Computed values

| Compound | Space group | System | Theory | Result |
|---|---|---|---|---|
| trigonal ordered Ta0.75Nb0.25W2 | P3m1 | neutral W vacancy (site 2 of 8), supercell size: 36 atoms | SCAN | N(E) within ~0.4 eV of EF 0.577 states/eV per atom |
| Y2CdGe2 | P4/mbm | - | vdW-DF-C09 | N(E) within ~0.4 eV of EF 0.319 states/eV per atom |
| triclinic ordered Mg0.25Cd0.5Zn0.25Te | P1 | - | HSE06 | calculated width of the largest electronic gap close to EF 2.095 eV; calculated HOMO-LUMO gap 2.095 eV |
| tetragonal intermetallic Ti5Ru4Cu | P4/m | neutral Ru vacancy, 30-atom simulation cell, with respect to the elemental phases | r²SCAN | formation energy 2.79 eV |